DFT results

Calculations on GeSc₂Se [P6₃/mmc] with r2SCAN yield a crystallographic density D_x of 4.76 g/cc, an energy above the convex hull of competing phases of 20 meV per atom, an atomisation energy per atom of 5.03 eV atom⁻¹ and an electronic density of states at the Fermi level N(E_F) of 0.16 per eV per atom.